Simulation summary

crystal & symmetry & theory & remark & highest optical phonon frequency at Γ [1/cm] \\
\hline
rubidium tin indium chloride RbSnInCl6 & P312, no. 149 & PBEsol & without LO-TO splitting & 256 \\
Zn5S2Te3 & I-4m2, no. 119 & PET-OMat-S (machine-learned potential) & without LO-TO splitting & 272 \\
RbNaCdO2 & C2/c & PBEsol & without LO-TO splitting & 464 \\
PdAu2In6 & Immm & PBEsol & without LO-TO splitting & 169 \\
Mn3Fe3Ni4 & P4/mmm & PBEsol & doubtful; without LO-TO splitting & 290 \\
barium nickel germanide BaNiGe & P4/nmm, no. 129 & PBEsol & without LO-TO splitting & 253 \\
Sn3Ge2Si & Cm & PET-OMAD-S (machine-learned potential) & without LO-TO splitting & 350 \\
beryllium mercury zinc sulfide Be2HgZn3S6 & C2, no. 5 & PET-MAD-S 1.6+D3(BJ) (machine-learned potential) & without LO-TO splitting & 568 \\
lanthanum platinum palladium silicide LaPt2PdSi2 & P-3m1, no. 164 & PBEsol & without LO-TO splitting & 326 \\
barium thorium silver selenide Ba2ThAg2Se5 & C2/m, no. 12 & PET-OMat-S (machine-learned potential) & without LO-TO splitting & 180 \\
Hf-Mn-Fe compound Hf5Mn4Fe & P4/mmm, no. 123 & SevenNet-0 (machine-learned potential) & without LO-TO splitting & 201 \\
Nb2W2Mo & Fmm2 & PET-OMAD-S (machine-learned potential) & without LO-TO splitting & 223 \\
zirconium gallium silicide Zr4GaSi & P4/mcc, no. 124 & PBEsol & without LO-TO splitting & 330 \\
Nb-Mo compound Nb7Mo & I4/mmm, no. 139 & MACE-MPA-0 (machine-learned potential) & without LO-TO splitting & 223 \\
Pt-Ni compound Pt2Ni5 & C2/m, no. 12 & MACE-MPA-0 (machine-learned potential) & without LO-TO splitting & 228 \\
PdNi3GeSi & P3m1, no. 156 & PET-OMat-S (machine-learned potential) & without LO-TO splitting & 351 \\
Sr2CuO2ClI & I4mm, no. 107 & SevenNet-l3i5 (machine-learned potential) & without LO-TO splitting & 449 \\
Ti-Mn-Rh compound Ti5MnRh4 & P4/mmm, no. 123 & PET-OMat-S (machine-learned potential) & without LO-TO splitting & 327 \\
scandium indium selenide Sc3In2Se6 & C2/m, no. 12 & PBEsol & without LO-TO splitting & 283 \\
Sn3S4Se2 & C2/m & PET-MAD-S 1.6+D3(BJ) (machine-learned potential) & without LO-TO splitting & 331 \\
calcium rhodium gallium germanide CaRh2GaGe & I4mm, no. 107 & MACE-MPA-0 (machine-learned potential) & without LO-TO splitting & 223 \\
Ca-Zn-Ga compound Ca6Zn5Ga & Cmmm, no. 65 & PBEsol & without LO-TO splitting & 192 \\
Fe-Rh-Co compound FeRh2Co & I-4m2, no. 119 & MACE-MPA-0 (machine-learned potential) & without LO-TO splitting & 200 \\
HfGeO4 & P4/nbm, no. 125 & SevenNet-0 (machine-learned potential) & without LO-TO splitting & 768 \\
silver nickel gallium fluoride Ag2NiGaF8 & Cmmm, no. 65 & PBEsol & without LO-TO splitting & 542 \\
barium thorium copper selenide Ba2ThCu2Se5 & C2/m, no. 12 & PBEsol & without LO-TO splitting & 215 \\
cobalt gallium germanide Co6Ga5Ge & Cmmm, no. 65 & PBEsol & without LO-TO splitting & 272 \\
Ag-Cu compound Ag3Cu & P4/nmm, no. 129 & PBEsol & without LO-TO splitting & 218 \\
Ta4SnC2P & P-6m2, no. 187 & PBEsol & without LO-TO splitting & 664 \\
Fe-Co-Ni compound FeCo2Ni2 & R3m, no. 160 & MACE-MPA-0 (machine-learned potential) & without LO-TO splitting & 247 \\
Ag3SeF2 & Immm, no. 71 & SevenNet-0 (machine-learned potential) & doubtful: it relaxed to a cell whose proportions differ from the given one's by over 8%; without LO-TO splitting & 231 \\
calcium magnesium arsenide CaMg5As4 & P-3m1, no. 164 & PBEsol & without LO-TO splitting & 281 \\